First-principles data

With r²SCAN, we obtain for CaSiAs2 [Pna21] a hydrostatic piezoelectric coefficient of 4.3 pC/N, a least principal strain coefficient in a field along the polar axis of -2.1 pC/N, a largest piezoelectric shear coefficient of 10.8 pC/N and a largest coupling of a shear thickness vibration of 1.3 %.